- bare TiN(100) slab, reaction CCTBA → Co2(CO)5(C6H10)* + CO* (CCTBA = dicobalt hexacarbonyl tert-butylacetylene) at a full inhibitor layer of butanethiol (bound by BuSH → C4H9S* + ½ H2; 5.6 per nm²), cell footprint 1.78 nm², gas pressure set to 10 Pa: transition-state theory on optB88-vdW//r2SCAN+rVV10 (remark: not checked against measurements; from a constrained structure, not a true saddle; its electronic state is in doubt; the final products' energy is unknown; the reference layer relaxed to a lower form; with estimated vibrations) log10 of the net rate per site in s⁻¹, ignoring competing reactions (150 °C) -72.7, log10 of the net rate per site in s⁻¹, ignoring competing reactions (250 °C) -59.2, log10 of the net rate per site in s⁻¹, ignoring competing reactions (350 °C) -50.1
- amorphous HfO2 film surface with an areal OH density of 6.7/nm², reaction O-H* + ZnEt2 → O-ZnEt* + C2H6 (ZnEt2 = diethylzinc) at a full inhibitor layer of butanethiol (bound by BuSH + OH* → C4H9S* + H2O; 3.3 per nm²), less one molecule per cell,, cell footprint 1.19 nm², gas pressure set to 10 Pa: transition-state theory on r2SCAN+rVV10 (remark: not checked against measurements; one patch of a glass that a learned potential made; with estimated vibrations) log10 of the net rate per site in s⁻¹, ignoring competing reactions (150 °C) 1.8, log10 of the net rate per site in s⁻¹, ignoring competing reactions (250 °C) 1.3, log10 of the net rate per site in s⁻¹, ignoring competing reactions (350 °C) 1.0
- clean W(110) surface, reaction [C8H18O3P]H* + Hf(NMe2)4 → [C8H18O3P]Hf(NMe2)3* + HNMe2 (Hf(NMe2)4 = tetrakis(dimethylamido)hafnium) at a full inhibitor layer of octylphosphonic acid (bound by OctPO3H2 → PC8H18O3* + ½ H2; 5.4 per nm²), cell footprint 1.48 nm², gas pressure set to 10 Pa: transition-state theory on rev-vdW-DF2//r2SCAN+rVV10 (remark: not checked against measurements; from a constrained structure, not a true saddle; the final products' energy is unknown; with estimated vibrations) log10 of the net rate per site in s⁻¹, ignoring competing reactions (150 °C) -110.6, log10 of the net rate per site in s⁻¹, ignoring competing reactions (250 °C) -90.7, log10 of the net rate per site in s⁻¹, ignoring competing reactions (350 °C) -77.2
- clean Mo(110) surface, reaction Mo(CO)6 → Mo(CO)5* + CO* at a full inhibitor layer of (dimethylamino)dimethyl(octyl)silane (bound by SiMe2(nOct)(NMe2) → SiC12H28N* + ½ H2; 2.6 per nm²), cell footprint 1.54 nm², gas pressure set to 10 Pa: transition-state theory on r2SCAN+rVV10 (remark: not checked against measurements; from a constrained structure, not a true saddle; other bonds change too; the final products' energy is unknown; the inhibitors move aside, over an unknown barrier; the top may be a constrained point on the way into the layer; with estimated vibrations) log10 of the net rate per site in s⁻¹, ignoring competing reactions (150 °C) -32.9, log10 of the net rate per site in s⁻¹, ignoring competing reactions (250 °C) -27.3, log10 of the net rate per site in s⁻¹, ignoring competing reactions (350 °C) -23.4
- hydroxylated SiO2(101) in the α-cristobalite phase with 4.9 single (Q³) silanol sites per nm², reaction O-H* + MoCl5 → O-MoCl4* + HCl at a full inhibitor layer of (dimethylamino)trimethylsilane (bound by SiMe3(NMe2) + H* → SiC3H9* + C2H7N; 2.5 per nm²), cell footprint 1.63 nm², gas pressure set to 10 Pa: transition-state theory on rev-vdW-DF2//r2SCAN+rVV10 (remark: not checked against measurements; with estimated vibrations) log10 of the net rate per site in s⁻¹, ignoring competing reactions (250 °C) -16.9, log10 of the net rate per site in s⁻¹, ignoring competing reactions (400 °C) -13.6, log10 of the net rate per site in s⁻¹, ignoring competing reactions (550 °C) -11.4
- amorphous MoO3 with 4.1 OH per nm² (a model of molybdenum's native oxide), reaction O-[C6H11]* + Ru(EtCp)2 → O-Ru(EtCp)* + [C6H11]EtCp (Ru(EtCp)2 = bis(ethylcyclopentadienyl)ruthenium) at a full inhibitor layer of 3-hexyne (bound by hexyne + H* → C6H11*; 2.7 per nm²), less one molecule per cell,, 1.46 nm² cell, gas at 10 Pa: transition-state theory on HSE06-D3(BJ)//r2SCAN+rVV10 (remark: not checked against measurements; one patch of a glass that a learned potential made; with estimated vibrations) log10 of the net rate per site in s⁻¹, ignoring competing reactions (150 °C) -43.7, log10 of the net rate per site in s⁻¹, ignoring competing reactions (250 °C) -35.5, log10 of the net rate per site in s⁻¹, ignoring competing reactions (350 °C) -30.0
- clean Cu(111) surface, reaction Ru(EtCp)2 → C14H17Ru* + H* (by C-H scission; Ru(EtCp)2 = bis(ethylcyclopentadienyl)ruthenium) at a full inhibitor layer of (dimethylamino)dimethyl(octyl)silane (bound by SiMe2(nOct)(NMe2) → SiC12H28N* + ½ H2; 1.3 per nm²), less one molecule per cell,, cell footprint 1.48 nm², gas pressure set to 10 Pa: transition-state theory on optB88-vdW//r2SCAN+rVV10 (remark: not checked against measurements; assumes that the H is carried off; with estimated vibrations) log10 of the net rate per site in s⁻¹, ignoring competing reactions (150 °C) -4.3, log10 of the net rate per site in s⁻¹, ignoring competing reactions (250 °C) -1.2, log10 of the net rate per site in s⁻¹, ignoring competing reactions (350 °C) -0.8
- clean Ru(0001) surface, reaction Ru(acac)3 → Ru(acac)2* + acac* (Ru(acac)3 = tris(acetylacetonato)ruthenium) at a full inhibitor layer of bis(dimethylamino)dimethylsilane (bound by SiMe2(NMe2)2 → SiC6H17N2* + ½ H2; 1.9 per nm²), cell footprint 1.57 nm², gas pressure set to 10 Pa: transition-state theory on optB88-vdW//r2SCAN+rVV10 (remark: not checked against measurements; a structure isn't fully relaxed; a surface atom is drawn up, over an unknown barrier; from a constrained structure, not a true saddle; the final products' energy is unknown; with estimated vibrations) log10 of the net rate per site in s⁻¹, ignoring competing reactions (150 °C) -54.8, log10 of the net rate per site in s⁻¹, ignoring competing reactions (250 °C) -45.4, log10 of the net rate per site in s⁻¹, ignoring competing reactions (350 °C) -39.2
- native cobalt oxide, modelled as wurtzite CoO(0001) with 5.7 bridging OH/nm², reaction O-[C3H9Si]* + HfCl4 → O-HfCl3* + [C3H9Si]Cl at a full inhibitor layer of (dimethylamino)trimethylsilane (bound by SiMe3(NMe2) + H* → SiC3H9* + C2H7N; 2.8 per nm²), less one molecule per cell,, cell footprint 1.40 nm², gas pressure set to 10 Pa: transition-state theory on HSE06-D3(BJ)//r2SCAN+rVV10 (remark: not checked against measurements; a higher saddle may lie on the way; from a constrained structure, not a true saddle; with estimated vibrations) log10 of the net rate per site in s⁻¹, ignoring competing reactions (150 °C) -17.0, log10 of the net rate per site in s⁻¹, ignoring competing reactions (250 °C) -11.2, log10 of the net rate per site in s⁻¹, ignoring competing reactions (350 °C) -7.3
- β-Si3N4(0001) with a mixed termination of Si-H at 6.0 nm⁻² and NH at 6.0 nm⁻², reaction Si-H* + HfCp(NMe2)3 → Si-Hf(C5H5)(NMe2)2* + HNMe2 (HfCp(NMe2)3 = (cyclopentadienyl)tris(dimethylamido)hafnium), cell footprint 1.50 nm², gas pressure set to 10 Pa: transition-state theory on ωB97M-V//r2SCAN+rVV10 (remark: r2SCAN+rVV10 missed its lab check on sticking probabilities; a lower path may exist; with estimated vibrations) log10 of the net rate per site in s⁻¹, ignoring competing reactions (150 °C) -20.8, log10 of the net rate per site in s⁻¹, ignoring competing reactions (250 °C) -17.9, log10 of the net rate per site in s⁻¹, ignoring competing reactions (350 °C) -15.9, log10 of the net rate per site in s⁻¹, ignoring competing reactions (450 °C) -14.4
- amorphous Al2O3 with 7.2 OH per nm², carrying the product of Ru(chd)(CO)3 → Ru(chd)(CO)2* + CO, reaction Ru(chd)(CO)2* + H2 → Ru(chd)(CO)(H2)* + CO, 1.11 nm² cell, gas at 10 Pa: transition-state theory on rev-vdW-DF2//r2SCAN+rVV10 (remark: not checked against measurements; one patch of a glass that a learned potential made; the ligand could probably leave far faster unaided; the slab has a lower form) log10 of the net rate per site in s⁻¹, ignoring competing reactions (150 °C) -16.6, log10 of the net rate per site in s⁻¹, ignoring competing reactions (250 °C) -12.5, log10 of the net rate per site in s⁻¹, ignoring competing reactions (350 °C) -9.6, log10 of the net rate per site in s⁻¹, ignoring competing reactions (450 °C) -7.5
- Si(100) (2×1) reconstructed surface with every dimer atom capped by one H, reaction Si-H* + Mo(NtBu)2(NMe2)2 → Si-Mo(NtBu)2(NMe2)* + HNMe2 (Mo(NtBu)2(NMe2)2 = bis(tert-butylimido)bis(dimethylamido)molybdenum), cell footprint 2.36 nm², gas pressure set to 10 Pa: transition-state theory on HSE06-D3(BJ)//r2SCAN+rVV10 (remark: r2SCAN+rVV10 missed its lab check on sticking probabilities; a higher saddle may lie on the way) log10 of the net rate per site in s⁻¹, ignoring competing reactions (150 °C) 0.1, log10 of the net rate per site in s⁻¹, ignoring competing reactions (250 °C) -0.4, log10 of the net rate per site in s⁻¹, ignoring competing reactions (350 °C) -0.7, log10 of the net rate per site in s⁻¹, ignoring competing reactions (450 °C) -0.9
- hydrogen-terminated 4H-SiC(0001) surface with one H bonded to each topmost Si, reaction Si-H* + Hf(MeCp)2Me(OMe) → Si-Me* + HfH(MeCp)2(OMe) (Hf(MeCp)2Me(OMe) = methoxo(methyl)bis(methylcyclopentadienyl)hafnium), cell footprint 0.98 nm², gas pressure set to 10 Pa: transition-state theory on optB88-vdW//r2SCAN+rVV10 (remark: r2SCAN+rVV10 missed its lab check on sticking probabilities; a lower path may exist; on the hexagonally stacked one of this polytype's two terraces; with estimated vibrations) log10 of the net rate per site in s⁻¹, ignoring competing reactions (150 °C) -25.7, log10 of the net rate per site in s⁻¹, ignoring competing reactions (250 °C) -21.6, log10 of the net rate per site in s⁻¹, ignoring competing reactions (350 °C) -18.8, log10 of the net rate per site in s⁻¹, ignoring competing reactions (450 °C) -16.8
- bare TiSi2(001) in the C54 phase, reaction MoO2Cl2 → MoO2Cl* + Cl* at a full inhibitor layer of bis(dimethylamino)dimethylsilane (bound by SiMe2(NMe2)2 → SiC4H12N* + C2H6N*; 1.3 per nm²), cell footprint 1.57 nm², gas pressure set to 10 Pa: transition-state theory on r2SCAN+rVV10 (remark: not checked against measurements; an upper limit; the slab has a lower form; with estimated vibrations) log10 of the net rate per site in s⁻¹, ignoring competing reactions (250 °C) 4.2, log10 of the net rate per site in s⁻¹, ignoring competing reactions (400 °C) 4.2, log10 of the net rate per site in s⁻¹, ignoring competing reactions (550 °C) 4.1
- Si0.5Ge0.5(100)(2×1) at 1 ML H coverage (one H on each dimer atom), reaction Ge-H* + RuO4 → Ge-(RuO4·H)*, cell footprint 1.22 nm², gas pressure set to 10 Pa: transition-state theory on r2SCAN+rVV10 (remark: this method missed its lab check on sticking probabilities; a lower, reacted state exists; one random arrangement of the alloy; with estimated vibrations) log10 of the net rate per site in s⁻¹, ignoring competing reactions (150 °C) 4.1, log10 of the net rate per site in s⁻¹, ignoring competing reactions (250 °C) 3.7, log10 of the net rate per site in s⁻¹, ignoring competing reactions (350 °C) 3.4, log10 of the net rate per site in s⁻¹, ignoring competing reactions (450 °C) 3.1
- bare NiAl(110) slab, reaction [C6H6N]* + Ru(EtCp)2 → EtCp* + [C6H6N]Ru(EtCp) (Ru(EtCp)2 = bis(ethylcyclopentadienyl)ruthenium) at a full inhibitor layer of aniline (bound by aniline → C6H6N* + ½ H2; 4.3 per nm²), cell footprint 0.92 nm², gas pressure set to 10 Pa: transition-state theory on rev-vdW-DF2//r2SCAN+rVV10 (remark: not checked against measurements; a structure isn't fully relaxed; a surface atom is drawn up, over an unknown barrier; from a constrained structure, not a true saddle; the final products' energy is unknown; with estimated vibrations) log10 of the net rate per site in s⁻¹, ignoring competing reactions (150 °C) -54.7, log10 of the net rate per site in s⁻¹, ignoring competing reactions (250 °C) -44.3, log10 of the net rate per site in s⁻¹, ignoring competing reactions (350 °C) -37.2